Computed values

the first transition state in the aqueous cleavage of the Sb-O bond of Sb(OH)2-OSb(OH)2 (a cluster model of the native oxide of a III-V compound of Sb) by HF (3 further explicit waters, etchant at 1 mol/L, associative path; at this point: Sb-F forms and 2 H transfers) was studied in ωB97M-V/SMD//B3LYP-D4, where its Sb-O Wiberg bond order (bond to the leaving group) equals 0.73, its intrinsic atomic orbital charge on the central Sb equals 1.60 e, its intrinsic atomic orbital charge on the leaving O equals -1.02 e and its Sb-F Wiberg bond order (forming bond) equals 0.09.
Within ωB97M-V/SMD//B3LYP-D4, the second transition state in the aqueous cleavage of the Sb-O bond of Sb(OH)2-OSb(OH)2 (a cluster model of the native oxide of a III-V compound of Sb) by HF with H3O⁺ (3 further explicit waters, etchant at 1 mol/L, its parts already together, associative path; at this point: H transfer) is found to have a Sb-O Wiberg bond order (bond to the leaving group) of 0.57, an intrinsic atomic orbital charge on the central Sb of 1.69 e and an intrinsic atomic orbital charge on the leaving O of -0.86 e.